{"formula": "gas-phase reaction SiCl(NH2)3 → Si(NH2)3 + Cl", "xc": "ωB97M(2)//PBE0-D3(BJ)", "bond dissociation enthalpy at 298 K [kJ mol⁻¹]": 502.1}
{"formula": "gas-phase reaction BH3 → BH2 + H", "xc": "CCSD(T)//PBE0-D3(BJ)", "remark": "not checked against measurements", "bond dissociation enthalpy at 298 K [kJ mol⁻¹]": 438.9}